Computed values

compound & case & method & remark & result \\
\hline
gas-phase protolysis Rh(C2H4)2Cp + HCl → Rh(C2H4)2Cl + CpH & - & PW6B95-D3(BJ)//ωB97X-D3(BJ) & the same calculation in ωB97M-V missed its lab check on activation energies; a lower saddle may exist & activation enthalpy ΔH‡ at 298 K for the singlet pathway from isolated reactants 93.6 kJ/mol \\
gas-phase reaction WF6 + HOSiH2OSiH2OH → W(OSiH2OSiH2OH)F5 + HF & path: proton relay through the neighboring OH; second reactant: a molecular model of a pair of neighbouring silanols; surface modeled: silica & r²SCAN-D4//ωB97X-D3(BJ) & not checked against measurements; the direct proton transfer may be lower & activation enthalpy ΔH‡ at 298 K for the singlet pathway from isolated reactants 38.1 kJ/mol \\
gas-phase reaction In(vinyl)3 → InH(vinyl)2 + C2H2 & - & ωB97M(2)//PBE0-D3(BJ) & not checked against measurements & H$_{TS}$ − H$_{reactants}$ at 298 K, single step 224.2 kJ/mol \\
gas-phase reaction Pb(OEt)4 → PbH(OEt)3 + MeCHO & - & CCSD(T)//PBE0-D3(BJ) & not checked against measurements & H$_{TS}$ − H$_{reactants}$ at 298 K, single step 181.8 kJ/mol \\
the gas-phase reaction Ir(MeCp)(chd) + H2 → IrH(chd) + MeCpH & chd: 1,3-cyclohexadiene & r²SCAN-D4//PBE0-D3(BJ) & not checked against measurements; the saddle lies below the separated products; oxidative addition wasn't searched & one-step enthalpic barrier at 298 K, measured from the isolated reactants 132.3 kJ/mol \\
gas-phase reaction BiH2(NMe2) → BiH3 + MeN=CH2 & - & r²SCAN-D4//PBE0-D3(BJ) & not checked against measurements & H$_{TS}$ − H$_{reactants}$ at 298 K, single step 246.7 kJ/mol \\
gas-phase reaction SnMe(NMe2)3 + H2O → SnMe(NMe2)2(OH) + HNMe2 & - & PBE0-D3(BJ) & not checked against measurements; the barrier from the reactants' complex may be much higher & one-step enthalpic barrier at 298 K, measured from the isolated reactants -5.0 kJ/mol; ΔS^‡ of the elementary step at 298 K and 1 bar, vs. separated reactants -160 J/(mol K) \\
TaI$_{5}$ + SiH$_{2}$Cl$_{2}$ → TaHI$_{4}$ + SiHCl$_{2}$I (gas-phase ligand exchange) & - & PW6B95-D3(BJ)//ωB97X-D3(BJ) & not checked against measurements & activation enthalpy ΔH‡ at 298 K for the singlet pathway from isolated reactants 48.5 kJ/mol \\
the gas-phase reaction CoCp(chd) + NH3 → Co(NH2)(chd) + CpH & chd: 1,3-cyclohexadiene & r²SCAN-D4//PBE0-D3(BJ) & not checked against measurements; the saddle lies below the separated products; the products need a change of spin; the barrier from the reactants' complex may be much higher & one-step enthalpic barrier at 298 K, measured from the isolated reactants 176.1 kJ/mol \\
the gas-phase reaction Hf(OEt)4 + HF → HfF(OEt)3 + EtOH & - & ωB97M-V//PBE0-D3(BJ) & not checked against measurements; the reactants first form a complex; the barrier from the reactants' complex may be much higher & one-step enthalpic barrier at 298 K, measured from the isolated reactants -44.9 kJ/mol; Gibbs free energy of activation at 298 K and 1 bar (one step, relative to separated reactants) 5 kJ/mol; Gibbs free energy of activation at 500 K and 1 bar (one step, relative to separated reactants) 39 kJ/mol; Gibbs free energy of activation at 700 K and 1 bar (one step, relative to separated reactants) 74 kJ/mol \\
the gas-phase ligand exchange SiHCl3 + Al(N(CH3)2)3 → SiHCl2N(CH3)2 + Al(N(CH3)2)2Cl & - & ωB97M-V//ωB97X-D3(BJ) & not checked against measurements & activation enthalpy ΔH‡ at 298 K for the singlet pathway from isolated reactants -17.8 kJ/mol \\
the gas-phase reaction GeCl3(OiPr) → GeHCl3 + Me2CO & - & PBE0-D3(BJ) & not checked against measurements & H$_{TS}$ − H$_{reactants}$ at 298 K, single step 236.5 kJ/mol; entropy of activation at 298 K and 1 bar (one step) -10 J/(mol K) \\
gas-phase reaction LiCp + H2O → Li(OH) + CpH & - & r²SCAN-D4//PBE0-D3(BJ) & not checked against measurements; the saddle lies below the separated products; the barrier from the reactants' complex may be much higher & one-step enthalpic barrier at 298 K, measured from the isolated reactants 23.2 kJ/mol \\
gas-phase reaction ZnH(NEt2) → ZnH(NHEt) + C2H4 & - & PBE0-D3(BJ) & not checked against measurements & H$_{TS}$ − H$_{reactants}$ at 298 K, single step 262.9 kJ/mol; entropy of activation at 298 K and 1 bar (one step) 8 J/(mol K) \\
gas-phase reaction Si(CH3)3(NHSi(CH3)3) + SiH3OH → Si(CH3)3(OSiH3) + Si(CH3)3(NH2) & second reactant: a molecular model of a lone silanol, in its smallest model; surface modeled: silica & PW6B95-D3(BJ)//ωB97X-D3(BJ) & not checked against measurements & activation enthalpy ΔH‡ at 298 K for the singlet pathway from isolated reactants 74.0 kJ/mol \\
NbI$_{5}$ + SiH$_{2}$Cl$_{2}$ → NbClI$_{4}$ + SiH$_{2}$ClI (gas-phase ligand exchange) & - & ωB97M-V//ωB97X-D3(BJ) & not checked against measurements & activation enthalpy ΔH‡ at 298 K for the singlet pathway from isolated reactants 71.8 kJ/mol \\